[rev-vdW-DF2] reaction Ru(dmbd)(CO)3* → Ru(CH3C(CH)C(CH2)CH3)(CO)3* + H* on Ru(10-15) precovered with 5.9 O per nm², 1.69 nm² cell, dmbd: 2,3-dimethylbutadiene (remark: this method missed its lab check on clean surfaces' barriers; the search may have missed a lower arrangement of the layer): energy barrier for the surface reaction from the adsorbed initial state = 1.26 eV, transition-state energy referenced to the vapour-phase reactant = -1.98 eV
[r2SCAN on HSE06 geometries] monoclinic HfO2 in P21/c, Sc replacing Hf neighboring Nb replacing Hf, charge -1, spin 1/2, about C1 symmetry, nucleus: Nb with 7 O at 1.96 to 2.28 Å, part of the defect and with the most spin: Voronoi spin population of the atom = 0.752 electrons
[r2SCAN+rVV10] clean Si0.5Ge0.5(100)-p(2×2) with buckled dimers, F atom (in F5W; bonded to W; F-W 1.85 Å; one of 3 alike) of reacted WF6 (split into F5W (on Ge and Si) and F (on Si)), surface concentration Γ = 0.82 nm⁻² (remark: one random arrangement of the alloy; other products may be lower): height z (z = 0 at the top heavy atom of the adsorbate-free surface) = 1.7 Å
[rev-vdW-DF2] α-cristobalite SiO2(101) slab bearing 4.9 single silanols (≡Si-OH) per square nanometer of surface, band of the Si-O stretch of OH bonded to Hf and Si (one mode per cell) at the reacting site after the step O-H* + HfBr4 → O-HfBr3* + HBr, simulation cell of 1.6 nm² (remark: such values missed their lab check in r2SCAN+rVV10; the product may have lower forms; less sure, as it couples to atoms that were held): band position (harmonic approximation) = 795 cm-1
[r2SCAN + Landauer transport] Mo impurity in the coherent twin boundary (Σ3 [1-10](111) symmetric tilt) of FCC Ir, substitutional solute on the Ir site, 3.12 atoms nm⁻² (remark: this method missed its lab check on pure metals' clean boundaries; may not be converged): Δγ_GB (specific resistance change from the clean GB) = 0.173 fΩ m², RA product = 0.271 fΩ m², mean electron reflection probability = 33.8 %, Landauer–Büttiker conductance per unit area = 1.249 ×10¹⁵ S/m²
[r2SCAN] Mo substituting for Ni at the (011) twin boundary in MnP-type NiSi, substituting for Ni 3.1 Å from the boundary plane, one solute atom per 0.66 nm² (remark: not checked against measurements): segregation energy relative to a substitutional site in bulk NiSi (negative = favorable segregation) = 0.10 eV
[r2SCAN] a-InGaZnO (In:Ga:Zn = 2:1:3), O atom (bonded to 3 In and 1 Zn; 3.77 Å from the defect) at an O vacancy holding one H (charge -1; as H on metal; the missing O was bonded to 2 In and 2 Zn; nearest metals Zn at 1.8 Å, Zn at 1.9 Å, In at 2.4 Å, In at 3.1 Å and Zn at 3.5 Å) (remark: not checked against measurements; a learned potential made the glass; the structure isn't a minimum in HSE06; it may ionize in a larger cell; metals trap two of the electrons, and in HSE06 such forms are almost never as stable as charge +1; without the cell's charged background, about 0.2 eV higher per unit of positive charge; with the core hole its sign may differ): O 1s binding energy shift without final-state effects, relative to the O average in the defect-free film = 0.08 eV, change in the atom's initial-state O 1s binding energy on introducing the defect = 0.13 eV
[harmonic transition-state theory on RPBE//rev-vdW-DF2] Langmuir–Hinshelwood step Ni(tmeda)Cl2* + Zn* → Ni(tmeda)Cl* + ZnCl* on Ni(111), tmeda: tetramethylethylenediamine (remark: only an estimate, as no saddle converged): 200 °C forward rate constant per site at unit coverages, log10(k/s⁻¹) = 5.7, 300 °C forward rate constant per site at unit coverages, log10(k/s⁻¹) = 6.8, 400 °C forward rate constant per site at unit coverages, log10(k/s⁻¹) = 7.6, log10 of the reverse rate coefficient in s⁻¹ per surface site at 300 °C, for unit coverages of the reacting species = -4.3
[r2SCAN] amorphous Ga-Zn oxide (Ga:Zn = 1:5), O atom (bonded to 2 Ga and 1 Zn; 2.86 Å from the defect) at interstitial H (charge -1; as H on metal; nearest metals Zn at 1.7 Å, Zn at 1.8 Å, Zn at 2.9 Å, Zn at 3.0 Å and Ga at 3.1 Å) (remark: not checked against measurements; a learned potential made the glass; usually not the lowest form at this charge; without the cell's charged background, about 0.2 eV higher per unit of positive charge; with the core hole its sign may differ): O 1s binding energy shift without final-state effects, relative to the O average in the defect-free film = 0.05 eV, change in the atom's initial-state O 1s binding energy on introducing the defect = -0.08 eV
[r2SCAN] alpha-Al2O3 in R-3c, C on Al's site next to C on Al's site, charge +4, Ci symmetry, local vibrational mode: the 3rd highest of 6, shared by the defect's C and C (remark: its lab check passed, but had no case like this): harmonic wavenumber ν̃ = 1308 cm-1, harmonic frequency with both ¹²C atoms of the defect replaced by ¹³C = 1270 cm-1
[CCSD(T)//ωB97X-D3(BJ)] metathesis reaction ReF6 + AlH3 → ReHF5 + AlH2F in the gas phase (remark: not checked against measurements; strong spin-orbit coupling is left out; its basis overbinds saddles with such heavy atoms, so the barrier is probably too low): relative enthalpy of the transition state at 298 K, doublet path, step 1/2, versus separated reactants = -6.1 kJ/mol
[RPBE at r2SCAN's lattice] cubic BAs, B-site vacancy neighboring C replacing As, charge -1, C3v symmetry, local vibrational mode: the 3rd highest of 5, mostly of atoms other than the defect's C, in a phonon gap (remark: its lab check passed, but had no case like this; the ground state's spin is unsure; another spin is lower in r2SCAN): harmonic frequency calculated in the 64-atom host supercell with one k-point = 544 cm-1
[rev-vdW-DF2] WSSe homobilayer with atomic sequence S-W-Se-Se-W-S from the bottom, on the sliding pathway from AbA BcB to AbA CaC, with -2% biaxial strain applied, stacking notation starts at the bottom, capitals mark anions (remark: the same calculation in r2SCAN+rVV10 missed its lab check; sensitive to the choice of valence shells): shear domain-wall width w from the Frenkel-Kontorova (FK) model = 4.74 nm
[HSE06-D3(BJ)//r2SCAN+rVV10] clean (101) surface of anatase TiO2, ligand transfer O* + CCl4 → O-CCl3* + Cl*, which hands Cl to a top Ti atom (originally bonded to 5 O), cell area 1.55 nm² (remark: not checked against measurements; the saddle may be that of another motion): activation barrier relative to the adsorbed state = 1.44 eV, relative energy of the transition state, with the separated reactants as zero = 0.77 eV, activation energy of the reverse reaction = 2.47 eV, highest overall barrier between any state and a later state on the energy profile = 1.44 eV
[PW6B95-D3(BJ)//ωB97X-D3(BJ)] gas-phase abstraction Pt(CH3)3Cp + CH3 → Pt(CH2)(CH3)2Cp + CH4 (remark: the same calculation in ωB97M-V missed its lab check on activation energies): ΔH‡(298 K) relative to separated reactants on the doublet surface = 35.5 kJ/mol
[HSE06] H interstitial in amorphous In-Sc-O (In:Sc = 5:1) (remark: a learned potential made the glass; not checked against measurements; the RPA puts such levels lower in energy; some of its traps are shallow in r2SCAN, and may ionise in a larger cell): standard deviation of the (+1/-1) charge transition level over sites = 0.25 eV, standard deviation of the (+1/-1) charge transition level over sites, after any downhill hop in each charge state = 0.28 eV
[harmonic transition-state theory on RPBE//rev-vdW-DF2] decomposition of surface-bound BH3 to surface-bound BH2 and H on Mo(321) with 6.3 coadsorbed I atoms per nm², A = 1.11 nm² (remark: any barrier to entering the layer is left out): log10(reaction probability per collision from the gas) at 300 °C, site blocking by the layer ignored = 0.0
[r2SCAN] amorphous GaZnO_x (Ga/Zn = 1/2), O atom (bonded to 1 Ga and 2 Zn; 2.72 Å from the defect) at an O vacancy (charge 0; the missing O was bonded to 3 Ga and 1 Zn; nearest metals Ga at 1.6 Å, Ga at 1.7 Å, Ga at 2.1 Å, Zn at 2.4 Å and Ga at 3.1 Å) (remark: such values missed their lab check; a learned potential made the glass): ¹⁷O quadrupolar coupling constant C_Q = 4.17 MHz, quadrupole asymmetry parameter η = 0.44
[r2SCAN ΔSCF on r2SCAN+rVV10 geometries] fluorinated w-ZnO(10-10), 11.9 F nm⁻², surface Zn atom (bonded to 3 O, and to Cl of the adsorbate; 2.6 Å below the adsorbate-free surface's top heavy atom) beside reacted TiCl4 (split into Cl3Ti (on F, O and Zn) and Cl (on Zn)), surface concentration Γ = 0.75 nm⁻² (remark: its lab check passed, but had no case like this; the surface is metastable, as it has a lower form; its calibration, in a metal, may not carry over; other products may be lower): Zn 2p3/2 core-level binding energy (CLBE, from the surface's pre-adsorption vacuum level, aligned to one measured peak) = 1028.15 eV
[LAK on r2SCAN geometries] a-InGaZnO (In:Ga:Zn = 1:2:1), O atom (bonded to 2 Ga and 2 Zn; 3.07 Å from the defect) at interstitial H (charge +1; as a hydroxyl; nearest metals Ga at 2.4 Å, Ga at 2.4 Å, Zn at 2.6 Å, Zn at 2.7 Å and In at 2.8 Å) (remark: such values missed their lab check; a learned potential made the glass): ¹⁷O quadrupolar coupling constant C_Q = -3.05 MHz
[DD-r2SCAN] beta-Ga2O3, Ga-site vacancy neighboring F replacing O, Ga site with 4 O neighbours at a mean 1.84 Å and O site with 3 Ga neighbours at a mean 1.91 Å, magnetic moment 3 μ_B at q = +1 and 2 μ_B at q = 0, metastable configuration at q = +1 (remark: such values missed their lab check): 0 K emission peak width (FWHM) for capture of a CBM electron by the +1 charge state = 0.60 eV
[LAK on r2SCAN geometries] amorphous GaZnO_x (Ga/Zn = 2/1), Zn atom (bonded to 4 O; 3.37 Å from the defect) at an O vacancy with two H 3.4 and 5.8 Å away (charge +2; as one H on metal and a hydroxyl; the missing O was bonded to 2 Ga and 1 Zn; the metals nearest to the vacant site are Ga at 1.7 Å, Ga at 2.0 Å, Zn at 2.2 Å, Ga at 3.3 Å and Zn at 3.4 Å) (remark: such values missed their lab check; a learned potential made the glass; includes a lasting rearrangement of the glass): ⁶⁷Zn quadrupolar coupling constant C_Q = -24.4 MHz
[LAK on r2SCAN geometries] GaAlAs2 (P-4m2) with Zn on 6.25% of the Ga sites (6.8×10²⁰ cm⁻³), ordered alloy, periodic array of neutral dopants, at the undoped r2SCAN lattice, no spin-orbit coupling (remark: not checked against measurements): ratio of doped to pristine band group velocity at the Fermi level, with supercell folding corrected for = 0.98, Bloch character of the unfolded band at the Fermi energy = 94 %, proportion of the band's wavefunction weight on Zn sites at E = E_F = 3.0 %, site-projected band weight at the Fermi surface (replaced atom, before doping) = 0.9 %
[r2SCAN+rVV10] XeF2 on Ge(100)-(2×1) bearing an OH–H pair on every dimer in the same-side (non-alternating) arrangement along the row, undissociated, 0.78 molecules/nm² (remark: at best metastable, as a reacted form is lower in r2SCAN+rVV10): adsorbate charge state from Bader charge analysis (net charge, electron gain negative) = -0.02 e, vacuum-level change caused by the adsorbate = 0.15 eV